DFT results

[GGA-PBE] 15R-ZnS, substitutional P on the S site (P_{S}) (site 4 of 5), 1/20 substitution: substitutional energy = 2.26 eV
[GGA-PBE] CaRu2Ge2 (calcium ruthenium germanide) in I4/mmm: density of states N(E) averaged over approximately EF ± 0.4 eV = 0.542 states/eV per atom
[r²SCAN] YSc3InN5 (yttrium scandium indium nitride) in I4mm, substitutional Ge on the N site (Ge_{N}) (next to 2 Sc and 4 Y), 1/25 substitution (remark: doubtful: it includes the strain energy of another functional's geometry): substitutional energy = 7.64 eV
[LDA] HfN (hafnium nitride) in P6_3/mmc, (10-10) face, thickness t = 5.4 Å: density of states N(E) averaged over approximately EF ± 0.2 eV = 0.308 states/eV per atom
[LDA] FePdNi intermetallic in Imm2, (010) face, thickness t = 5.3 Å (remark: doubtful: it includes the strain energy of another functional's geometry): surface energy γ = 2.71 J m-2
[AM05] TiNb2Al9 intermetallic in C2/m: density of states N(E) averaged over approximately EF ± 0.4 eV = 0.270 states/eV per atom
[GGA-PBEsol] TiAuCu2 in P4/mmm: theoretical Eg = 0.00 eV
[GGA-PBE] CsCl-type FeAl, (110) face, thickness t = 4.1 Å: density of states N(E) averaged over approximately EF ± 0.2 eV = 0.985 states/eV per atom, spin polarization near EF = -47.16 %, highest spin moment of any atom = 2.253 Bohr magnetons
[GGA-PBEsol] CaMn2Ge2 (calcium manganese germanide) in I4/mmm, (100) face, thickness t = 7.9 Å: work function = 4.03 eV
[HSE06@PBE] ordered Hf0.5Zr0.5O2 in P2_1/c, (010) face, thickness t = 7.3 Å: E_vac − E_CBM = 3.09 eV
[HSE06@PBE] ordered Mg0.5Zn0.5F2 in Cmmm, (010) face, thickness t = 13.5 Å: theoretical Eg^dir = 6.378 eV
[rev-vdW-DF2] Cl2 Nb1 S2 in C2/m, 2D form, 2-layer-thick film: E_vac − E_VBM = 5.75 eV